{"compound": "amorphous InGaZnO4 (cooled at 270 K/ps)", "system": "In atom (neighbours O at 2.06, 2.09, 2.11, 2.20 and 2.35 Å; nearest metal Ga at 2.92 Å; 2.33 Å from the defect) at an O vacancy (charge +1; the missing O was bonded to 2 In and 1 Ga; nearest metals Ga at 1.3 Å, In at 2.3 Å, In at 3.0 Å, Zn at 3.1 Å and Zn at 3.6 Å)", "method": "HSE06 on r2SCAN geometries", "remark": "a learned potential made the glass; it may ionize in a larger cell; this form is never the stable one in HSE06", "atomic s spin population ρ_s in the PAW sphere [electrons]": 0.014, "p-orbital spin population in the atom's PAW sphere [electrons]": 0.010, "net spin of d character in the atom's projector augmented-wave sphere [electrons]": 0.004}
{"compound": "amorphous ternary oxide containing indium and zinc in a mole ratio of 1 to 2", "system": "In atom (neighbours O at 2.07, 2.12, 2.14, 2.19 and 2.24 Å; nearest metal Zn at 3.04 Å; 3.31 Å from the defect) at interstitial H (charge 0; as H on metal; nearest metals Zn at 1.7 Å, Zn at 1.8 Å, Zn at 2.5 Å, Zn at 3.1 Å and In at 3.3 Å)", "method": "LAK on r2SCAN geometries", "remark": "a learned potential made the glass; the structure isn't a minimum in HSE06; this form is never the stable one in HSE06", "atomic s spin population ρ_s in the PAW sphere [electrons]": -0.002, "p-orbital spin population in the atom's PAW sphere [electrons]": -0.002, "net spin of d character in the atom's projector augmented-wave sphere [electrons]": 0.000}
{"compound": "amorphous ternary oxide containing gallium and zinc in a mole ratio of 1 to 1", "system": "O atom (neighbours Ga at 1.86 Å (which has 5 O), Zn at 1.92 Å (4 O), Zn at 1.95 Å (3 O); 5.43 Å from the defect) at an O vacancy holding one H (charge 0; as H on metal; the missing O was bonded to 2 Ga and 2 Zn; nearest metals Zn at 1.9 Å, Zn at 2.0 Å, Ga at 2.4 Å, Ga at 2.4 Å and Zn at 3.1 Å)", "method": "HSE06 on r2SCAN geometries", "remark": "a learned potential made the glass; this form is never the stable one in HSE06", "atomic s spin population ρ_s in the PAW sphere [electrons]": 0.006, "p-orbital spin population in the atom's PAW sphere [electrons]": 0.047}
{"compound": "amorphous InGaZnO_x (In/Ga/Zn molar ratio 1/3/2)", "system": "Zn atom (neighbours O at 1.96, 2.04, 2.13, 2.19 and 2.29 Å; nearest metal Zn at 2.77 Å; 4.29 Å from the defect) at interstitial H (charge 0; as H on metal; nearest metals Zn at 1.7 Å, Ga at 2.8 Å, Ga at 2.8 Å, Zn at 3.0 Å and Zn at 3.1 Å)", "method": "LAK on r2SCAN geometries", "remark": "a learned potential made the glass; the structure isn't a minimum in HSE06; this form is never the stable one in HSE06", "atomic s spin population ρ_s in the PAW sphere [electrons]": 0.000, "p-orbital spin population in the atom's PAW sphere [electrons]": 0.002, "net spin of d character in the atom's projector augmented-wave sphere [electrons]": 0.007}
{"compound": "amorphous In-Ga-Zn oxide (In:Ga:Zn = 1:3:6)", "system": "H atom (neighbours Ga at 1.58 Å (which has 3 O), Zn at 2.02 Å (3 O), Zn at 2.12 Å (4 O); nearest O at 2.38 and 2.72 Å) at an O vacancy holding one H (charge 0; as H on metal; the missing O was bonded to 1 Ga and 3 Zn; nearest metals Ga at 1.8 Å, Zn at 2.0 Å, Zn at 2.0 Å, Zn at 2.6 Å and In at 3.3 Å)", "method": "r2SCAN", "remark": "a learned potential made the glass; this form is never the stable one in HSE06", "atomic s spin population ρ_s in the PAW sphere [electrons]": 0.001}
{"compound": "amorphous InGaZnO_x (In/Ga/Zn molar ratio 2/3/1)", "system": "Ga atom (neighbours O at 1.84, 1.87, 1.88 and 1.88 Å; nearest metal Ga at 3.23 Å; 4.31 Å from the defect) at an O vacancy holding one H (charge 0; as H on metal; the missing O was bonded to 2 In and 2 Ga; nearest metals In at 1.7 Å, Zn at 1.8 Å, Ga at 2.2 Å, Ga at 3.2 Å and Ga at 3.6 Å)", "method": "HSE06 on r2SCAN geometries", "remark": "a learned potential made the glass; it may ionize in a larger cell; this form is never the stable one in HSE06", "atomic s spin population ρ_s in the PAW sphere [electrons]": 0.005, "p-orbital spin population in the atom's PAW sphere [electrons]": 0.004, "net spin of d character in the atom's projector augmented-wave sphere [electrons]": 0.001}